DFT results

Compound	System	Method	Remark	net atoms-in-molecules (AIM) charge of the adsorbate [e]	ΔWF on adsorption [eV]	ω_max of the adsorbate (harmonic) [cm-1]
CH3CHOH on Br-precovered Mo(110) (5.3 Br/nm²)	simulation cell of 1.12 nm² in the surface plane	rev-vdW-DF2	the layer rearranges into a higher form than its reference, and a lower one may exist	-0.49	-0.33	3494